| formula | space group | theory | remark | formation enthalpy [eV/atom] |
|---|---|---|---|---|
| CoPtNi$_2$Si$_4$ | Pmm2, #25 | PET-OMat-S (machine-learned potential) | - | -0.46 |
| RuRh$_4$Ni$_5$ | P3m1, #156 | TM | doubtful: it includes the strain energy of another functional's geometry | 0.11 |
| InAlBSb$_3$ | Cc, #9 | PBEsol | - | 0.18 |
| BeCu$_2$TiTe$_4$ | I-4, #82 | PBEsol | - | -0.22 |
| BaIrRhO$_6$ | P-31m, #162 | PBEsol | - | -1.34 |
| Y3CoInS7 | P63 | r2SCAN | doubtful: it includes the strain energy of another functional's geometry | -1.66 |
| CdSr$_2$O$_3$ | C2/m, #12 | MACE-MPA-0 (machine-learned potential) | - | -2.29 |
| Cs3K3H4F2 | C2 | LDA | doubtful: it includes the strain energy of another functional's geometry | -1.12 |
| TiCoPtZn | I-4m2, #119 | OFR2 | doubtful: it includes the strain energy of another functional's geometry | -0.60 |
| CaYLi2Pb2 | P-3m1 | r2SCAN | - | -0.64 |
| Hf$_4$InC$_2$Sb | P-6m2, #187 | MACE-MPA-0 (machine-learned potential) | - | -0.78 |
| AlCu$_5$ | P2/m, #10 | optB86b-vdW | doubtful: it includes the strain energy of another functional's geometry | -0.08 |
| RuCo$_2$NiPtAl$_5$ | Amm2, #38 | SOGGA | doubtful: it includes the strain energy of another functional's geometry | -0.69 |
| Ti$_2$Nb$_2$Cu$_3$ | P3m1, #156 | PET-MAD-S 1.6 (machine-learned potential) | - | -0.04 |
| Ag$_6$AlSn$_3$ | Cm, #8 | TM | doubtful: it includes the strain energy of another functional's geometry | 0.01 |
| Sc$_3$CoAg$_2$ | Cmmm, #65 | HSE06 | - | -0.20 |